Pt5CdSb (P4/mmm, no. 123) / HSE12 / average volume per atom 17.2 A^3/atom
InZnAsSe (R3m, no. 160), biaxial ε_∥ = +1%, (0001) plane / DFT-r2SCAN / average volume per atom 26.2 A^3/atom